Simulation summary

Q: What does DFT (PBEsol) give for Lu₂Sc₄Al₂N [I4/mmm]?
A: The N(E) within ~0.4 eV of E_F is 0.798 states/eV per atom, the arithmetic mean of the Voigt and Reuss shear moduli is 55.70 GPa, the VRH Young's modulus is 135.6 GPa, the Γ-point frequency of the computational cell's topmost phonon branch is 477.2 cm^-1, the E_mix (ref. Sc₆Al₂N and Lu₆Al₂N, both Fm3̄m) is 6.342 meV per atom and the Poisson's ratio (Hill) is 0.217.

Q: What does optB86b-vdW give for a neutral Pt vacancy (site 3 of 3) in La2Pt4AlGe3 [P-4m2] (30-atom cell)?
A: The N(E) within ~0.4 eV of E_F is 0.585 states/eV per atom.

Q: What does r2SCAN+rVV10 give for Sb substituting for Se (site 3 of 4) in Ta3RuSe8 [Cm] (1 in 16) (remark: doubtful: the cells may differ in a second way, such as a distortion that only some of them made, so their differences needn't come from the stated change)?
A: The N(E) within ~0.4 eV of E_F is 0.397 states/eV per atom.

Q: What does rVV10 give for ZrSe2 [P63/mmc]?
A: The N(E) within ~0.4 eV of E_F is 0.375 states/eV per atom.

Task: estimate the WC result for Zn substituting for Cu in Pt2AuCu [P63/mmc] (25% Zn).
Answer: N(E) within ~0.4 eV of E_F 0.598 states/eV per atom

Q: What does optB88-vdW give for Ti₇VC₄ [R3m]?
A: The N(E) within ~0.4 eV of E_F is 0.671 states/eV per atom.

Q: What does WC give for a neutral Ca-on-Ni antisite defect in CaNi₂In₂ [I4/mmm] (25-atom cell)?
A: The N(E) within ~0.4 eV of E_F is 0.641 states/eV per atom.

Task: estimate the r2SCAN meta-GGA result for Co substituting for Ge in Hf5Ge3 [P63/mcm] (1 in 12).
Answer: N(E) within ~0.4 eV of E_F 0.539 states/eV per atom

Task: estimate the TM result for Zr₃Ag₃S₈ [R3̄m].
Answer: N(E) within ~0.4 eV of E_F 0.288 states/eV per atom

Task: estimate the DFT (PBEsol) result for a substitutional Pb impurity at the Sn site in CuSn₂ [Fm3̄m] (1 in 16) (remark: doubtful).
Answer: N(E) within ~0.4 eV of E_F 0.475 states/eV per atom

Q: What does DFT (PBEsol) give for a substitutional Re impurity at the Mn site in Zr₂MnCu [P4/mmm] (1 in 8)?
A: The N(E) within ~0.4 eV of E_F is 0.896 states/eV per atom.

Task: estimate the HSE06 hybrid DFT result for Ru substituting for V in A15 V3Si [Pm-3n] (1 in 24).
Answer: N(E) within ~0.4 eV of E_F 0.810 states/eV per atom